First-principles data

HSE06 predicts that CsAu2AsS4 [I222] has a computed Eg of 2.23 eV.
r2SCAN gives Ti5Se8 [C2/m] an elastic constant C46 of -6.6 GPa.
r2SCAN predicts that NdCu3Ru4O12 [Im-3] (remark: 4f moments left out) has a d ln μ/d ln V of the magnetic moment μ of 1.05 and a B of 237 GPa.
r2SCAN shifted to the HSE06 gap predicts that ReP2O7 [P-1] has a zero-frequency electronic refractive index of 1.74, an electronic part of the relative permittivity (εel) of 3.01, a n(589 nm) of 1.77, a long-wavelength Δn of 0.052, a Δn at 589 nm of 0.060 and an Abbe coefficient of 29.
r2SCAN+rVV10 gives RbGeBr2Cl [P4/mmm] an effective hole mass parallel to the ab plane of 0.044 m_0 and a c-axis hole mass mh,c of 0.091 m_0.
r2SCAN+rVV10 gives NaLiPbSe2 [C2/m] a formation energy from the elements of -1.01 eV/atom.
r2SCAN+U shifted to the HSE06 gap gives LiFeSi2O6 pyroxene [C2/c] a photon energy at which the direct absorption coefficient reaches 1 μm⁻¹ of 4.13 eV, a computed E_onset − Eg of 0.11 eV, a photon energy at which the direct absorption coefficient reaches 10 μm⁻¹ of 4.56 eV, a direct-transition absorption coefficient α(589 nm) of 0.00 per μm and an ideal solar cell efficiency for a 0.5 μm thick absorber with direct absorption only of 0.0 %.
r2SCAN+U+rVV10 predicts that AgMoCl6 [P-1] has a shortest Mo–Cl bond length of 2.28 Å and a shortest Ag–Cl bond length of 2.51 Å.
r2SCAN predicts that Ni3Ir8 [C2/m] has a magnetization of 0.22 T and a spin polarization at the Fermi level of -16 %.
r2SCAN+rVV10 gives AgCuBr6 [P-1] a formation energy from the elements of -0.21 eV/atom.
r2SCAN predicts that CsPt(HF2)F4 [C2] has a mean Bader charge on cesium atoms of 0.96 e, a mean Bader charge on platinum atoms of 2.01 e, a mean Bader charge on hydrogen atoms of 0.74 e and a mean Bader charge on fluorine atoms of -0.62 e.
r2SCAN predicts that SrPu(PO4)2 [C2/m] has an average volume per atom of 14.2 A^3/atom.
HSE06 gives YbCo2 [Fd-3m] a computed Eg of 0.00 eV.
r2SCAN+U gives K3LiMn2Cl9 [P-3m1] a formation energy from the elements of -1.85 eV/atom.
r2SCAN predicts that Mg17MnAl11 [Cm] has an average volume per atom of 19.6 A^3/atom.
r2SCAN predicts that Hf4AlBi2 [I4/mcm] has a magnetization of 0.14 T and a spin polarization at the Fermi level of -18 %.
r2SCAN predicts that Ta2Co12P7 [P-6] has an average volume per atom of 11.1 A^3/atom.
r2SCAN gives Y4GaS2 [Cmcm] an average volume of yttrium atoms by Bader partitioning of 18.4 Å3, an average volume of gallium atoms by Bader partitioning of 39.0 Å3 and an average volume of sulfur atoms by Bader partitioning of 27.2 Å3.
r2SCAN gives ThNi2Ge2 [I4/mmm] a number of electrons in occupied 6d states per Th atom of 2.9, a band center ε_6d − EF of occupied Th states of -2.90 eV, a number of electrons in occupied 5f states per Th atom of 0.5, a band center ε_5f − EF of occupied Th states of -2.01 eV, a number of electrons in occupied 3d states per Ni atom of 8.9 and a band center ε_3d − EF of occupied Ni states of -2.01 eV.
r2SCAN gives MgPdSi2 [P21/m] a wavelength of the dip in reflectivity of 660 nm and a reflectance at the dip of 46 %.
r2SCAN gives Ag2HgF5 [C2/c] a shortest Hg–F bond length of 2.13 Å and a shortest Ag–F bond length of 2.17 Å.
r2SCAN+rVV10 predicts that NaAg5Cl8 [I-4] has an average volume per atom of 21.3 A^3/atom.
r2SCAN predicts that MgNi4Al8 [I4/mmm] has an unscreened Drude plasma energy of 4.58 eV, a smallest principal Drude plasma energy ħω_p of 4.13 eV, a first (lowest) plasmon energy of 17.57 eV, a plasmonic quality factor −ε1/ε2 at 633 nm of 0.04, a total solar absorptance of an opaque surface of 37 % and a daylight transmittance of a 10 nm film of 23 %.
r2SCAN predicts that NiCu4Zn3 [C2/m] has an imaginary dielectric function ε2 (interband only) at 3 eV of 8.0 and an imaginary dielectric function ε2 (interband only) at 5 eV of 7.3.